Calculated properties

famatinite Cu3SbS4 [I-42m], Ag substituting for Sb, 1 in 4 by r2SCAN meta-GGA → ΔE_sub 1.0 eV